| compound | case | method | remark | result |
|---|---|---|---|---|
| gaseous SnMe3(OCH2CF3)⁺ | doublet, cation of: trimethyl(2,2,2-trifluoroethoxo)tin | ωB97X-D3(BJ) | - | shortest centre–ligand Sn–C bond distance 2.097 angstrom; max. central atom-ligand distance d(Sn-C) 2.518 angstrom; Sn-O internuclear distance 1.957 angstrom; smallest carbon–tin–carbon angle 94 degrees; largest C–Sn–C bond angle 134 degrees; smallest angle between Sn–C and Sn–O bonds at the same Sn atom 86 degrees |
| gaseous SnMe3(vinyl) | name: trimethyl(vinyl)tin | ωB97X-D3(BJ) | - | shortest centre–ligand Sn–C bond distance 2.125 angstrom; max. central atom-ligand distance d(Sn-C) 2.134 angstrom; smallest carbon–tin–carbon angle 107 degrees; largest C–Sn–C bond angle 110 degrees |
| gaseous SnMe3(NC4H8)⁻ | doublet, anion of: trimethyl(pyrrolidino)tin | ωB97X-D3(BJ) | the ion is at best metastable | shortest centre–ligand Sn–C bond distance 2.184 angstrom; max. central atom-ligand distance d(Sn-C) 2.282 angstrom; Sn-N internuclear distance 2.223 angstrom; smallest carbon–tin–carbon angle 95 degrees; largest C–Sn–C bond angle 103 degrees; smallest angle between Sn–C and Sn–N bonds at the same Sn atom 92 degrees |
| gaseous Sn(allyl)⁻ | triplet, rearranged, anion of: (allyl)tin | ωB97X-D3(BJ) | - | shortest Sn–C distance 2.291 angstrom |
| gaseous Sn(vinyl)4⁺ | doublet, cation of: tetravinyltin | ωB97X-D3(BJ) | - | shortest centre–ligand Sn–C bond distance 2.078 angstrom; max. central atom-ligand distance d(Sn-C) 2.203 angstrom; smallest carbon–tin–carbon angle 76 degrees; largest C–Sn–C bond angle 119 degrees |
| gaseous SnMe3(iPr)⁺ | doublet, cation of: isopropyltrimethyltin | ωB97X-D3(BJ) | - | shortest centre–ligand Sn–C bond distance 2.107 angstrom; max. central atom-ligand distance d(Sn-C) 2.483 angstrom; smallest carbon–tin–carbon angle 98 degrees; largest C–Sn–C bond angle 118 degrees |
| gaseous SnCpCl3 | name: trichloro(cyclopentadienyl)tin | ωB97X-D3(BJ) | - | shortest centre–ligand Sn–C bond distance 2.136 angstrom; max. central atom-ligand distance d(Sn-C) 3.592 angstrom; shortest centre–ligand Sn–Cl bond distance 2.286 angstrom; max. central atom-ligand distance d(Sn-Cl) 2.300 angstrom; Cl–Sn–Cl angle 107 degrees; min ∠(Cl–Sn–Cp) 88 degrees |